Computed values

Q: What does r²SCAN+rVV10 give for N-terminated Ta2N(−12−11) covered by Sr(111)?
A: The work of interfacial separation per unit area is 1.73 J m⁻², the contact angle (CA) is 0 ° and the metal–substrate distance is 1.72 Å.